DFT results

* AlTa2O6 [Cmmm]: r²SCAN formation energy per atom -3.07 eV atom⁻¹
* intermetallic Y₇Co₆Al₅ [Pmc2₁]: r²SCAN formation energy per atom -0.28 eV atom⁻¹
* Ba₂Ac₃AsS₄ [I4/mmm]: r²SCAN formation energy per atom -2.25 eV atom⁻¹
* ordered SrSmGa₀.₇₅Al₀.₂₅O₄ [P1̄]: r²SCAN formation energy per atom -3.09 eV atom⁻¹